At the r2SCAN+rVV10 level, the V_W⁰ defect (next to 6 S) in MoWSe₂S₂ [P3m1] (supercell size: 36 atoms, reference: pure elements) shows a defect formation enthalpy ΔH_f of 5.7 eV.
According to rev-vdW-DF2, the V_W⁰ defect (site 1 of 3) in MoW₃GeSi₇ [Cm] (supercell size: 36 atoms, reference: pure elements) (remark: doubtful: it includes the strain energy of another functional's geometry) has a defect formation enthalpy ΔH_f of 2.5 eV.
At the MACE-MPA-0 (machine-learned potential) level, a neutral Al vacancy in zinc-blende AlP [F-43m] (32-atom cell, P-rich) shows a defect formation enthalpy ΔH_f of 2.2 eV.
According to DFT-PBEsol, a neutral In interstitial in In4Ga3AlN8 [P3m1] (48-atom cell, from the pure elements) (remark: doubtful: the cell, or its vacuum, may be too small for this result) has a defect formation enthalpy ΔH_f of 5.6 eV.
At the r2SCAN+rVV10 level, a neutral Mo-on-Te antisite in 2H-MoTe2 [P63/mmc] (under -2% of biaxial strain in the (0001) plane, 24-atom cell, Te-rich) (remark: doubtful: it includes the strain energy of another functional's geometry) shows a defect formation enthalpy ΔH_f of 5.2 eV.
At the PBE+D3 level, a neutral H interstitial in KHgAs [P63/mmc] (24-atom cell, from the pure elements) (remark: doubtful: it includes the strain energy of another functional's geometry) shows a defect formation enthalpy ΔH_f of 0.7 eV.
At the DFT (LDA) level, the V_Mo⁰ defect (site 4 of 4) in Mo₂S₂SeTe [P3m1] (supercell size: 36 atoms, reference: pure elements) (remark: doubtful: it includes the strain energy of another functional's geometry) shows a defect formation enthalpy ΔH_f of 5.5 eV.
At the revPBE level, the V_O⁰ defect in Cu₃InO₂ [R-3m] (supercell size: 24 atoms, reference: pure elements) shows a defect formation enthalpy ΔH_f of 2.0 eV.